At the LAK on r²SCAN geometries level, Y-substituted InAs (F-43m, 1.56% Y occupancy on the In site, 2.8×10²⁰ cm⁻³) (neutral dopants in a periodic supercell, lattice constants fixed at the undoped r2SCAN+rVV10 values, without SOC) (remark: not checked against measurements) shows a root-mean-square matrix element for electron scattering by dopants, multiplied by the cell volume, at wavevector transfer 0.45 Å⁻¹ and 1.25 eV from the band edge of 110 eV Å³.

According to TASK on r²SCAN geometries, R3m-phase InGaZnO4 doped on the Ga site at P/(P + Ga) = 11.1 at.% (1.4×10²¹ P atoms/cm³) (Ga/Zn layer-ordered crystal, periodic neutral dopants on Cs sites, pristine r2SCAN cell, no SOC) (remark: not checked against measurements; another form is close in energy, and other methods may prefer it) has a root-mean-square matrix element for electron scattering by dopants, multiplied by the cell volume, at wavevector transfer 0.73 Å⁻¹ and 1.51 eV from the band edge of 11 eV Å³.

According to LAK on r²SCAN geometries, InGaZnO4 (R3m) with Y on 11.1% of the Zn sites (1.4×10²¹ cm⁻³) (crystal with Ga and Zn in separate layers, periodic array of neutral dopants, at the undoped r2SCAN lattice, no spin-orbit coupling) (remark: not checked against measurements) has a root-mean-square matrix element for electron scattering by dopants, multiplied by the cell volume, at wavevector transfer 0.73 Å⁻¹ and 1.51 eV from the band edge of 7 eV Å³.

According to HSE06 on r²SCAN geometries, Fd-3m Si_(1−x)Ti_x with x = 1.56% (7.7×10²⁰ substitutional Ti atoms per cm³) (neutral dopants in a periodic supercell, undoped r2SCAN lattice parameters, without SOC) (remark: not checked against measurements) has a root-mean-square matrix element for electron scattering by dopants, multiplied by the cell volume, at wavevector transfer 0.58 Å⁻¹ and 0.04 eV from the band edge of 42 eV Å³.

According to TASK on r²SCAN geometries, Fd-3m Si_(1−x)Pb_x with x = 0.781% (3.9×10²⁰ substitutional Pb atoms per cm³) (neutral dopants in a periodic supercell, undoped r2SCAN lattice parameters, without SOC) (remark: not checked against measurements) has a root-mean-square matrix element for electron scattering by dopants, multiplied by the cell volume, at wavevector transfer 0.58 Å⁻¹ and 0.04 eV from the band edge of 37 eV Å³.

At the HSE06 on r²SCAN geometries level, α-Ga2O3 (R-3c) with Ge at 6.25% of the Ga positions and a dopant density of 2.6 × 10²¹ /cm³ (neutral dopants in a periodic supercell, undoped r2SCAN lattice parameters, without SOC) (remark: not checked against measurements) shows a root-mean-square matrix element for electron scattering by dopants, multiplied by the cell volume, at wavevector transfer 0.86 Å⁻¹ and 1.91 eV from the band edge of 78 eV Å³.

According to LAK on r²SCAN geometries, MgZnO2 (Pmc21) with Hf on 6.25% of the Mg sites (1.3×10²¹ cm⁻³) (ordered alloy, periodic array of neutral dopants, at the undoped r2SCAN lattice, no spin-orbit coupling) (remark: not checked against measurements) has a root-mean-square matrix element for electron scattering by dopants, multiplied by the cell volume, at wavevector transfer 0.74 Å⁻¹ and 1.26 eV from the band edge of 59 eV Å³.

At the r²SCAN level, Zn2SnO4 (P4122) with Ga on 3.12% of the Zn sites (7.7×10²⁰ cm⁻³) (periodic array of neutral dopants, site beside 6 O, at the undoped r2SCAN lattice, site symmetry 2, no spin-orbit coupling) (remark: not checked against measurements; another form is close in energy, and other methods may prefer it) shows a root-mean-square matrix element for electron scattering by dopants, multiplied by the cell volume, at wavevector transfer 0.63 Å⁻¹ and 1.11 eV from the band edge of 46 eV Å³.

At the LAK on r²SCAN geometries level, Ge-doped GaSb (F-43m, 6.25% of Ga sites substituted, 1.1×10²¹ cm⁻³) (neutral dopants in a periodic supercell, lattice constants fixed at the undoped r2SCAN+rVV10 values, without SOC) (remark: not checked against measurements) shows a root-mean-square matrix element for electron scattering by dopants, multiplied by the cell volume, at wavevector transfer 1.03 Å⁻¹ and 0.17 eV from the band edge of 97 eV Å³.

According to LAK on r²SCAN geometries, cubic SrTiO3 (Pm-3m) with Y on 12.5% of the Sr sites (2.1×10²¹ cm⁻³) (periodic array of neutral dopants, at the undoped r2SCAN lattice, no spin-orbit coupling) (remark: not checked against measurements; forms that distort the whole host were lower) has a root-mean-square matrix element for electron scattering by dopants, multiplied by the cell volume, at wavevector transfer 0.80 Å⁻¹ and 0.09 eV from the band edge of 6 eV Å³.

At the TASK on r²SCAN geometries level, wurtzite CdS (P63mc) with Ga on 1.39% of the Cd sites (2.8×10²⁰ cm⁻³) (periodic array of neutral dopants, at the undoped r2SCAN+rVV10 lattice, no spin-orbit coupling) (remark: not checked against measurements) shows a root-mean-square matrix element for electron scattering by dopants, multiplied by the cell volume, at wavevector transfer 0.31 Å⁻¹ and 0.46 eV from the band edge of 270 eV Å³.

At the LAK on r²SCAN geometries level, β-Ga2O3 (C2/m) with Nb on 1.67% of the Ga sites (6.3×10²⁰ cm⁻³) (periodic array of neutral dopants, site beside 6 O, at the undoped r2SCAN lattice, site symmetry m, no spin-orbit coupling) (remark: not checked against measurements; dopant states pin the Fermi level, so the carrier count is an estimate) shows a root-mean-square matrix element for electron scattering by dopants, multiplied by the cell volume, at wavevector transfer 0.56 Å⁻¹ and 0.92 eV from the band edge of 14 eV Å³.